Q: What does PW91 give for TiWO5 (I4mm) (remark: doubtful)?
A: The average electron effective mass is 0.38 mₑ.

Task: estimate the PBE result for NiAs-type PtSb (P63/mmc) (biaxially strained by +2% in the (11-20) plane, cell otherwise fixed).
Answer: lowest zone-center optical phonon frequency (negative if imaginary) 41.26 cm-1

Task: estimate the PBEsol result for BaSrTi2O6 (Pm) (+0.8% biaxial strain in the (100) plane).
Answer: V/N 12 A^3/atom

Task: estimate the rVV10 result for YBr (P-3m1) (fixed YI cell).
Answer: D(E) averaged from about 0.2 eV below to about 0.2 eV above EF 1.563 states/eV per atom, average vF 1.728 10⁵ m/s, elastic stiffness c11 28.65 GPa, elastic stiffness c12 15.39 GPa, elastic stiffness c13 -2.61 GPa and elastic stiffness c33 -3.91 GPa